DFT results

formula, symmetry, system, theory, formation energy [eV]
triclinic Hf2ZrSi3N8, "P1, #1", "neutral missing N atom (site 1 of 8), 28-atom supercell, referenced to the pure elements", MACE-MPA-0 (machine-learned potential), 2.9
hexagonal MoAl5, "P6322, #182", "neutral missing Mo atom, Al-rich environment, 48 atoms per supercell", r2SCAN, 1.7